Calculated properties

- La2ReO5 (I4/m, No. 87), conduction electrons: HSE06 + SOC Seebeck coefficient (1e+18 cm⁻³ doping, 300 K) -613 μV/K, Seebeck coefficient (1e+19 cm⁻³ doping, 300 K) -415 μV/K, Seebeck coefficient (1e+20 cm⁻³ doping, 300 K) -225 μV/K, Seebeck coefficient (1e+21 cm⁻³ doping, 300 K) -77 μV/K
- Sr2Ca2BiSbO (I4mm), holes: r2SCAN + SOC (remark: The undoped crystal's own electrons and holes change the coefficient by 10 μV/K or more up to 10¹⁸ per cm³ at 900 K, and the second set's often at heavier doping and lower temperature too. Those values hang on the gap, and on giving electrons and holes the same relaxation time. r2SCAN usually makes a gap too narrow. HSE06 gives these bands a gap of 0.90 eV) Seebeck coefficient (1e+18 cm⁻³ doping, 300 K) 395 μV/K, Seebeck coefficient (1e+19 cm⁻³ doping, 300 K) 209 μV/K, Seebeck coefficient (1e+20 cm⁻³ doping, 300 K) 71 μV/K, Seebeck coefficient (1e+21 cm⁻³ doping, 300 K) 17 μV/K
- Ag2SiP2 (I-42d), holes: r2SCAN + SOC (remark: The undoped crystal's own electrons and holes change the coefficient by 10 μV/K or more up to 10¹⁸ per cm³ at 600 K and up to 10¹⁹ at 900 K, and the second set's often at heavier doping and lower temperature too. Those values, of which some even have their sign reversed, hang on the gap, and on giving electrons and holes the same relaxation time. r2SCAN usually makes a gap too narrow. HSE06 gives these bands a gap of 0.62 eV) Seebeck coefficient (1e+18 cm⁻³ doping, 300 K) 331 μV/K, Seebeck coefficient (1e+19 cm⁻³ doping, 300 K) 151 μV/K, Seebeck coefficient (1e+20 cm⁻³ doping, 300 K) 46 μV/K
- Ag2MgSnS4 (I-4, No. 82), conduction electrons: HSE06 + SOC Seebeck coefficient (1e+18 cm⁻³ doping, 300 K) -303 μV/K, Seebeck coefficient (1e+19 cm⁻³ doping, 300 K) -128 μV/K, Seebeck coefficient (1e+20 cm⁻³ doping, 300 K) -35 μV/K